First-principles data

1. single Cu adatom on the Ru(10-10) surface: transition-state theory on RPBE with PBEsol's prefactor (remark: the same calculation in r2SCAN+rVV10 missed its lab check on barriers; the program warned about an electronic state; the slab's magnetism may be an artefact) jump rate per path along the easiest diffusion direction at 25 °C 3.1e+08 s⁻¹, jump rate per path along the easiest diffusion direction at 100 °C 2.2e+09 s⁻¹, jump rate per path along the easiest diffusion direction at 250 °C 2e+10 s⁻¹, jump rate per path along the easiest diffusion direction at 400 °C 7e+10 s⁻¹
2. 4H-SiC (P63mc), Ga migration by the interstitial mechanism, path: the lowest for long-range travel within one plane, charge +1: PBEsol (remark: a rival form or path lies close; not checked against measurements) lowest eigenvalue of the saddle-point elastic dipole tensor relative to the orientation-averaged ground state (positive for lattice expansion) -0.7 eV, intermediate principal value of the saddle-point elastic dipole tensor relative to the orientation-averaged ground state (positive = expansive) 1.6 eV, highest principal value of the activation elastic dipole tensor (saddle point minus orientation-averaged ground state, positive for expansion) 6.7 eV
3. bare Cu(111), reaction CF3COOH → O2CCF3* + H*, 0.88 nm² cell: RPBE//r²SCAN+rVV10 (remark: not checked against measurements) reaction energy with the products still adsorbed, referenced to the separated reactants 0.01 eV
4. gas-phase dissociative ionization e⁻ + In(EtCp)Me2 → In(EtCp)Me⁺ + CH3 + 2 e⁻: PBE0-D3(BJ)//ωB97X-D3(BJ) (remark: not checked against measurements) 0 K thermochemical limit for the reaction 8.13 eV
5. bare AlN(11-20) surface, reaction Ge (adatom) + Al (top layer) → Ge (top layer) + Al (adatom) (an adatom's exchange into the top layer), surface supercell of 1.07 nm²: r²SCAN+rVV10 ZPE correction to E_a -0.05 eV, ZPE contribution to the reaction energy ΔE -0.02 eV
6. the reaction CH2NH2* → CHNH2* + H* on Si-terminated tetragonal MoSi2(112): harmonic transition-state theory on RPBE//rev-vdW-DF2 log10 k_fwd (s⁻¹) at 200 °C -3.8, log10 k_fwd (s⁻¹) at 300 °C -0.9, log10 k_fwd (s⁻¹) at 400 °C 1.1
7. ferroelectric orthorhombic (Pca2_1) HfO2 with 4.69% uncompensated oxygen vacancies (per O site), cell and ions relaxed to zero stress, Hf32O61 cell, single-domain state, 1 along the long axis, 3 along P measured from the fluorite phase: r²SCAN (remark: not checked against measurements) elastic stiffness coefficient c44 (Voigt notation) 95 GPa, elastic stiffness coefficient c55 (Voigt notation) 93 GPa, elastic stiffness coefficient c66 (Voigt notation) 136 GPa
8. solid Hf(C11H19O2)4 (C11H19O2 has SMILES CC(C)C(=O)C=C([O-])CC(C)(C)C), C2/c molecular crystal with 2 formula units in the primitive unit cell: rev-vdW-DF2 (remark: this method missed its lab check on differences between like compounds; this functional's sublimation energies depend on the pseudopotentials) ΔE_sub (static, no vibrations) 202.8 kJ mol⁻¹, subl. enthalpy (298 K) 200.6 kJ mol⁻¹, intermolecular cohesive energy (molecules fixed in their crystal conformation) 214.1 kJ mol⁻¹, molecular relaxation energy (gas-phase minimum minus isolated molecule at its crystal geometry) -11.3 kJ mol⁻¹
9. gaseous OsO4, name: osmium tetroxide: CCSD(T)//ωB97X-D3(BJ) (remark: spin-contaminated) vertical ionization energy 12.77 eV
10. bilayer of WSSe (Se-W-S from the bottom) on MoSSe (S-Mo-Se from the bottom) in AbA CbC stacking, registry given bottom first, anions in caps, strained to a shared lattice constant a: rev-vdW-DF2 with spin-orbit coupling (remark: not checked against measurements) valence band maximum at the K point with respect to the top-surface vacuum level -5.791 eV, contribution of layer 1 from the bottom to the valence band maximum 1 %, contribution of layer 2 from the bottom to the valence band maximum 99 %, conduction-band minimum (CBM) located 0.55 of the way from Γ to K, measured from the upper-surface vacuum level -4.630 eV, fraction of the CBM probability density in layer 1 from the bottom 66 %, fraction of the CBM probability density in layer 2 from the bottom 34 %
11. Cu interstitial in a-LaAlO3, charge q = -1, E_F − E_VBM = E_g/2, mean of the per-cell minimum-energy sites: HSE06 on r²SCAN geometries (remark: not checked against measurements; a learned potential made the glass) solution energy relative to a free Cu atom 0.42 eV
12. amorphous SiO2 with 4.1 OH per nm², N atom (in C3H8HfN; bonded to 2 C and Hf) of the adsorbed product of the step O-H* + (O)2Hf(NEtMe)2* → (O)3Hf(NEtMe)* + HNEtMe (earlier: Hf(NEtMe)4 binds at O-H and loses NEtMe as HNEtMe, then the grafted group loses NEtMe as HNEtMe to another O-H), coverage 0.69 per nm²: r²SCAN+rVV10 (remark: one small patch, and a learned potential made the glass; the surface is metastable, as it has a lower form; the product may have lower forms) minimum bond distance r_min(N–C) 1.45 Å, longest N–C bond length 1.46 Å, N–Hf bond length 1.97 Å, vertical distance above the highest heavy atom of the adsorbate-free surface 2.0 Å